First-principles data

orthorhombic ZrPd₄Pt in Cmmm was studied in r²SCAN, where its ΔHf equals -0.7 eV atom⁻¹. monoclinic K₂O (potassium oxide) in C2/m was studied in r²SCAN, where its ΔHf equals -1.0 eV atom⁻¹. Experimentally, K2O (cubic, Fm-3m) has a formation enthalpy of -363.2 kJ/mol (298.15 K). Within r²SCAN, monoclinic KAuO₂ (potassium aurate) in P2₁/c is found to have a ΔHf of -0.8 eV atom⁻¹. Within r²SCAN, wurtzite beryllium selenide is found to have a ΔHf of -0.9 eV atom⁻¹. Within r²SCAN, NaY4Co5C5 in P42/m is found to have a ΔHf of -0.1 eV atom⁻¹. Within r²SCAN+rVV10, rhombohedral Cu₃HgS₈ in R3̄ is found to have a ΔHf of -0.2 eV atom⁻¹. tetragonal BiSbO₂Se in I4mm was studied in r²SCAN+rVV10, where its ΔHf equals -1.1 eV atom⁻¹. Within r²SCAN+rVV10, monoclinic BeSn₂N₂ in P2₁ is found to have a ΔHf of -0.4 eV atom⁻¹.